Calculated properties

wurtzite AlN alloyed with In at 25% of cation sites, where In-containing and In-free basal cation planes alternate, stress-free, Al36In12N48 cell, single domain by LDA (remark: not checked against measurements) → stiffness coefficient C11 332 GPa, stiffness coefficient C12 132 GPa, stiffness coefficient C13 108 GPa, stiffness coefficient C33 356 GPa, stiffness coefficient C44 87 GPa